DFT results

polar orthorhombic (Pca21) ZrO2, stress-free, uniform polarization reversal with oxygen crossing the cation planes, through Pbcm; HSE06 on r2SCAN+rVV10 geometries (remark: not checked against measurements); energy barrier to polarisation reversal, ΔEb: 163.8 meV per formula unit
o-HfO₂ (Pca2₁, polar), (011) film at -3% biaxial strain, uniform polarization reversal through the tetragonal structure; LDA (remark: not checked against measurements); energy barrier to polarisation reversal, ΔEb: 59.9 meV per formula unit; spontaneous polarisation along c, taken as half the switched charge: 61.9 μC/cm²
polar orthorhombic (Pca21) HfO2 with Ba on 3.12% of the cation sites and compensating vacancies on 1.56% of the O sites, (111) film at -1% biaxial strain, one quasi-random Hf31BaO63 cell, uniform polarization reversal with the polar and spacer layers swapping roles; LDA (remark: not checked against measurements; the saddle didn't fully converge); energy barrier to polarisation reversal, ΔEb: 81.4 meV per formula unit
wurtzite GaN with Y on 16.7% of the cation sites, (0001) film at +1% biaxial strain, one quasi-random Ga40Y8N48 cell, uniform polarization reversal through the layered hexagonal structure; r2SCAN+rVV10 (remark: not checked against measurements); energy barrier to polarisation reversal, ΔEb: 402.8 meV per formula unit; reaction energy of polarization switching, E_final − E_initial, without dopant rearrangement: 2.0 meV per formula unit
Al,Ce-codoped polar orthorhombic (Pca2_1) Hf₀.₅Zr₀.₅O₂ with Al on 12.5% and Ce on 6.25% of the cation sites and compensating vacancies on 3.12% of the O sites, stress-free, one quasi-random Hf13Zr13Al4Ce2O62 cell, lowest unconstrained path found for polarization reversal in 32 formula units; LDA (remark: not checked against measurements); energy barrier to polarisation reversal, ΔEb: 56.8 meV per formula unit
vacancy-compensated Sr-doped Pca2₁ ZrO₂, Sr on 3.12% of cation sites and vacancies on 1.56% of O sites, stress-free, one quasi-random Zr31SrO63 cell, uniform polarization reversal through the tetragonal structure; HSE06 on r2SCAN+rVV10 geometries (remark: not checked against measurements); energy barrier to polarisation reversal, ΔEb: 34.9 meV per formula unit
wurtzite GaN with Mg on 12.5% of the cation sites and Hf on 12.5% of the cation sites, stress-free, one quasi-random Ga36Mg6Hf6N48 cell, uniform polarization reversal through the layered hexagonal structure; r²SCAN (remark: not checked against measurements); energy barrier to polarisation reversal, ΔEb: 285.8 meV per formula unit; reaction energy of polarization switching, E_final − E_initial, without dopant rearrangement: -1.9 meV per formula unit; spontaneous polarisation along c, taken as half the switched charge: 123.0 μC/cm²
vacancy-compensated Sr-doped Pca2₁ ZrO₂, Sr on 3.12% of cation sites and vacancies on 1.56% of O sites, (001) film at -3% biaxial strain, one quasi-random Zr31SrO63 cell, lowest unconstrained path found for polarization reversal in 32 formula units; LDA (remark: not checked against measurements; the path passes a structure below both polar states); energy barrier to polarisation reversal, ΔEb: 23.1 meV per formula unit